Computed values

NaAgNb₂O₆ (R3) by SevenNet-0 (machine-learned potential) → C44 22.59 GPa, Poisson's ratio (Voigt–Reuss–Hill average) 0.370, longitudinal wave speed cL in a polycrystal 5.234 km/s, shear sound speed (polycrystalline) 2.377 km/s, Debye temperature from elastic constants 341.6 K